rhombohedral SnCdSTe (space group R3m, rhombohedral) was studied in MACE-MPA-0 (machine-learned potential), where its bulk modulus equals 33 GPa.
tetragonal InAl2As3 (indium aluminum arsenide) (space group I-4m2, tetragonal) was studied in PET-OMAD-S (machine-learned potential), where its bulk modulus equals 63 GPa.